Calculated properties

We ran r²SCAN on SrLa3Al4O12 (No. 123) and found that its D_calc is 6.13 g/cm^3, its energy of cohesion is 6.53 eV per atom and its total density of states (TDOS) at E_F is 0.419 per eV per atom.

We ran r²SCAN+U on α-sodium trioxovanadate(V) and found that its D_calc is 2.92 g/cm^3. In experiments on it, the density is 2.91 g/cm³ (α, monoclinic, single crystal, directly measured).

We ran r²SCAN on strontium hexafluorogermanate (No. 2) (non-spin-polarized) and found that its D_calc is 4.44 g/cm^3.

We ran r²SCAN on KCuIr2O6 (No. 162) and found that its D_calc is 6.37 g/cm^3, its E_compound − E_competing phases is 94 meV per atom, its energy of cohesion is 4.56 eV per atom and its total density of states (TDOS) at E_F is 0.36 per eV per atom.

We ran r²SCAN on HoSc7Se2 (Pma2) and found that its D_calc is 4.39 g/cm^3, its E_compound − E_competing phases is 40 meV per atom and its total density of states (TDOS) at E_F is 0.66 per eV per atom.

We ran r²SCAN on Ca9ReO9 (No. 129) and found that its D_calc is 4.38 g/cm^3, its E_compound − E_competing phases is 74 meV per atom, its energy of cohesion is 5.70 eV per atom and its total density of states (TDOS) at E_F is 0.05 per eV per atom.

When SrNbO3 (No. 63) is calculated with r²SCAN, the D_calc is 5.73 g/cm^3, the E_compound − E_competing phases is 26 meV per atom, the energy of cohesion is 6.42 eV per atom and the total density of states (TDOS) at E_F is 0.22 per eV per atom.

We ran r²SCAN on Y2GaVO6 (P21/c) and found that its D_calc is 5.91 g/cm^3, its E_compound − E_competing phases is 15 meV per atom and its energy of cohesion is 6.43 eV per atom.

We ran HSE06 on PrGaO3 (R-3c) and found that its D_calc is 7.41 g/cm^3 and its E_compound − E_competing phases is 24 meV per atom. When PrGaO3 (perovskite, Pnma) is measured, the density is 7.399 g/cm³ (from unit-cell volume).

We ran r²SCANh on La7NiThTa7O32 (P1) and found that its D_calc is 7.90 g/cm^3.

When pyrochlore samarium zirconate is calculated with r²SCAN, the D_calc is 6.59 g/cm^3 and the E_compound − E_competing phases is -2 meV per atom. In experiments on it, the density is 6490 kg/m³, or 6.49 g/cm³.

When Ti2Ga2N (No. 164) is calculated with r²SCAN+rVV10, the D_calc is 6.15 g/cm^3, the energy of cohesion is 5.15 eV per atom and the total density of states (TDOS) at E_F is 0.415 per eV per atom.

When La6TeI10 (No. 2) is calculated with r²SCAN+rVV10, the D_calc is 5.26 g/cm^3, the E_compound − E_competing phases is 37 meV per atom and the energy of cohesion is 4.11 eV per atom.

When Y4ScN5 (No. 12) is calculated with r²SCAN+rVV10, the D_calc is 5.61 g/cm^3, the E_compound − E_competing phases is 39 meV per atom and the energy of cohesion is 6.60 eV per atom.

When LiHgSn2P2 (No. 164) is calculated with r²SCAN, the D_calc is 6.06 g/cm^3, the E_compound − E_competing phases is 40 meV per atom, the energy of cohesion is 2.75 eV per atom and the total density of states (TDOS) at E_F is 0.27 per eV per atom.

We ran r²SCAN on KB4CN3 (No. 194) and found that its D_calc is 1.87 g/cm^3, its E_compound − E_competing phases is 19 meV per atom and its energy of cohesion is 6.29 eV per atom.

When FePtP6 (No. 12) is calculated with r²SCAN, the D_calc is 5.88 g/cm^3, the E_compound − E_competing phases is 6 meV per atom and the energy of cohesion is 4.35 eV per atom.

We ran r²SCAN on CsPd9Te4 (No. 140) and found that its D_calc is 9.52 g/cm^3, its E_compound − E_competing phases is 146 meV per atom, its energy of cohesion is 3.60 eV per atom and its total density of states (TDOS) at E_F is 0.74 per eV per atom.

We ran r²SCAN+rVV10 on LiIn5Se4S4 (P-42m) and found that its D_calc is 4.64 g/cm^3, its E_compound − E_competing phases is 39 meV per atom and its energy of cohesion is 3.51 eV per atom.

We ran r²SCAN on CoPdSn2Te2 (No. 29) and found that its D_calc is 8.20 g/cm^3, its energy of cohesion is 3.57 eV per atom and its total density of states (TDOS) at E_F is 0.38 per eV per atom.

When Ni3Ga3Al (No. 142) is calculated with r²SCAN, the D_calc is 7.53 g/cm^3, the E_compound − E_competing phases is 28 meV per atom, the energy of cohesion is 4.19 eV per atom and the total density of states (TDOS) at E_F is 0.32 per eV per atom.

When Na2ZnSnO4 (No. 7) is calculated with r²SCAN, the D_calc is 4.21 g/cm^3, the E_compound − E_competing phases is 122 meV per atom and the energy of cohesion is 4.01 eV per atom.

We ran r²SCAN+rVV10 on BiSnNb2S4 (No. 166) and found that its D_calc is 6.24 g/cm^3, its E_compound − E_competing phases is 42 meV per atom, its energy of cohesion is 4.94 eV per atom and its total density of states (TDOS) at E_F is 0.34 per eV per atom.

We ran r²SCAN on Hf2Ta4C5 (No. 166) and found that its D_calc is 13.99 g/cm^3, its E_compound − E_competing phases is 22 meV per atom, its energy of cohesion is 8.36 eV per atom and its total density of states (TDOS) at E_F is 0.28 per eV per atom.

We ran r²SCAN on Cs3Nb8O12 (I4/mmm) and found that its D_calc is 6.08 g/cm^3, its energy of cohesion is 6.11 eV per atom and its total density of states (TDOS) at E_F is 0.252 per eV per atom.

We ran r²SCAN+rVV10 on HgZn11Ga4S16Cl4 (No. 81) and found that its D_calc is 4.06 g/cm^3, its E_compound − E_competing phases is 26 meV per atom and its energy of cohesion is 3.34 eV per atom.

We ran r²SCAN on Ti(SO4)(OH)2 (No. 62) and found that its D_calc is 2.69 g/cm^3 and its energy of cohesion is 4.78 eV per atom. Experimentally, Ti(SO4)(OH)2 (orthorhombic) has a density of 2.71 g/cm³ (298 K).

When Ge15As8Te4 (No. 223) is calculated with r²SCAN+rVV10, the D_calc is 6.11 g/cm^3, the E_compound − E_competing phases is 78 meV per atom and the energy of cohesion is 3.51 eV per atom.

We ran r²SCAN on FeB-type YNi (No. 62) and found that its D_calc is 6.09 g/cm^3, its E_compound − E_competing phases is -28 meV per atom, its energy of cohesion is 4.76 eV per atom and its total density of states (TDOS) at E_F is 0.70 per eV per atom.

When pyrochlore iridate Nd2Ir2O7 is calculated with r²SCAN, the D_calc is 9.29 g/cm^3, the E_compound − E_competing phases is -1 meV per atom and the total density of states (TDOS) at E_F is 0.20 per eV per atom.

When Zn2BeWN4 (I-4) is calculated with r²SCAN, the D_calc is 7.20 g/cm^3, the E_compound − E_competing phases is 14 meV per atom and the energy of cohesion is 4.82 eV per atom.

We ran r²SCAN on Zr4C3Bi (No. 194) and found that its D_calc is 7.99 g/cm^3, its E_compound − E_competing phases is 5 meV per atom, its energy of cohesion is 6.87 eV per atom and its total density of states (TDOS) at E_F is 0.28 per eV per atom.